DFT results

| Crystal | Space group | Method | Result |
|---|---|---|---|
| trigonal SrMg2H6 | P-31m | optPBE-vdW | C33 58.35 GPa; C44 24.85 GPa; Poisson's ratio (Voigt–Reuss–Hill average) 0.252; longitudinal wave velocity of the polycrystalline aggregate 5.862 km s⁻¹; speed of sound (shear waves, polycrystal) 3.374 km s⁻¹; elastic-constant Debye temperature T_D 472.5 K |
| trigonal SrScZn2Ga2 | P-3m1 | DFT-PBEsol | C33 89.32 GPa; C44 34.75 GPa; unscreened plasma energy averaged over polarisation directions 3.991 eV; free-carrier plasma energy in the ab plane 4.332 eV; c-axis Drude plasma frequency 3.203 eV; orientationally averaged ρλ figure of merit 17.57 10⁻¹⁶ Ω m² |
| hexagonal BaLaIn4 | P6/mmm | DFT-PBEsol | C33 40.43 GPa; C44 27.72 GPa; max. Γ phonon freq. (computed cell) 150.1 cm-1; Poisson's ratio (Voigt–Reuss–Hill average) 0.259; longitudinal wave velocity of the polycrystalline aggregate 3.140 km s⁻¹; speed of sound (shear waves, polycrystal) 1.791 km s⁻¹ |
| HfCrAg | P4/nmm | DFT-PBEsol | C33 212.2 GPa; C44 43.32 GPa; Poisson's ratio (Voigt–Reuss–Hill average) 0.350; longitudinal wave velocity of the polycrystalline aggregate 4.264 km s⁻¹; speed of sound (shear waves, polycrystal) 2.046 km s⁻¹; elastic-constant Debye temperature T_D 270.9 K |
| Ni2CuAl3 | P-3m1 | DFT-HSE06 | C33 311.5 GPa; C44 67.10 GPa; Poisson's ratio (Voigt–Reuss–Hill average) 0.283; longitudinal wave velocity of the polycrystalline aggregate 6.606 km s⁻¹; speed of sound (shear waves, polycrystal) 3.631 km s⁻¹; elastic-constant Debye temperature T_D 523.8 K |
| Hf3TaC2N2 | P4/mmm | DFT-PBEsol | C33 620.2 GPa; C44 158.9 GPa; Poisson's ratio (Voigt–Reuss–Hill average) 0.224; longitudinal wave velocity of the polycrystalline aggregate 6.281 km s⁻¹; speed of sound (shear waves, polycrystal) 3.748 km s⁻¹; elastic-constant Debye temperature T_D 547.3 K |
| tetragonal ordered PtS0.5Se0.5 | P-4m2 | DFT-r2SCAN | C33 295.2 GPa; C44 22.75 GPa; Poisson's ratio (Voigt–Reuss–Hill average) 0.395; longitudinal wave velocity of the polycrystalline aggregate 4.050 km s⁻¹; speed of sound (shear waves, polycrystal) 1.688 km s⁻¹; elastic-constant Debye temperature T_D 209.0 K |
| Ru5Pt | P-6m2 | DFT-PBEsol | C33 606.0 GPa; C44 139.5 GPa; unscreened plasma energy averaged over polarisation directions 7.232 eV; free-carrier plasma energy in the ab plane 7.806 eV; c-axis Drude plasma frequency 5.920 eV; orientationally averaged ρλ figure of merit 5.540 10⁻¹⁶ Ω m² |
| rhombohedral GdLiO2 | R-3m | DFT-PBEsol | C33 206.4 GPa; C44 0.66 GPa; largest atomic spin magnetic moment 6.855 Bohr magnetons; Poisson's ratio (Voigt–Reuss–Hill average) 0.403 |
| tetragonal TiNiSi2 | P4/nmm | DFT-HSE06 | C33 215.4 GPa; C44 123.0 GPa; Poisson's ratio (Voigt–Reuss–Hill average) 0.250; longitudinal wave velocity of the polycrystalline aggregate 7.127 km s⁻¹; speed of sound (shear waves, polycrystal) 4.114 km s⁻¹; elastic-constant Debye temperature T_D 576.7 K |
| rhombohedral BaScB2O6 | R-3 | DFT-r2SCAN | C33 86.74 GPa; C44 12.63 GPa; Poisson's ratio (Voigt–Reuss–Hill average) 0.350; longitudinal wave velocity of the polycrystalline aggregate 5.672 km s⁻¹; speed of sound (shear waves, polycrystal) 2.725 km s⁻¹; elastic-constant Debye temperature T_D 387.1 K |
| rhombohedral K3Ag3Sb2 | R-3m | DFT-PBEsol | C33 41.11 GPa; C44 11.90 GPa; longitudinal wave velocity of the polycrystalline aggregate 2.789 km s⁻¹ |
| trigonal ordered Ga2.5Al0.5As2N | P3m1 | DFT-PBEsol | C33 185.2 GPa; C44 37.78 GPa; Poisson's ratio (Voigt–Reuss–Hill average) 0.312; Vickers hardness predicted by an empirical model 5.383 GPa; longitudinal wave velocity of the polycrystalline aggregate 5.003 km s⁻¹; speed of sound (shear waves, polycrystal) 2.612 km s⁻¹ |
| tetragonal LaRuNAs | P4/nmm | DFT-PBEsol | C33 310.8 GPa; C44 73.17 GPa; Poisson's ratio (Voigt–Reuss–Hill average) 0.290; longitudinal wave velocity of the polycrystalline aggregate 5.635 km s⁻¹; speed of sound (shear waves, polycrystal) 3.064 km s⁻¹; elastic-constant Debye temperature T_D 396.2 K |
| tetragonal Sc4NiCu3 | P4/mmm | DFT-PBEsol | C33 140.4 GPa; C44 49.12 GPa; Poisson's ratio (Voigt–Reuss–Hill average) 0.325; longitudinal wave velocity of the polycrystalline aggregate 5.352 km s⁻¹; speed of sound (shear waves, polycrystal) 2.727 km s⁻¹; elastic-constant Debye temperature T_D 359.5 K |
| TaNi2Si2 | I4/mmm | DFT-HSE06 | C33 345.4 GPa; C44 101.4 GPa; Poisson's ratio (Voigt–Reuss–Hill average) 0.314; longitudinal wave velocity of the polycrystalline aggregate 6.085 km s⁻¹; speed of sound (shear waves, polycrystal) 3.170 km s⁻¹; elastic-constant Debye temperature T_D 453.8 K |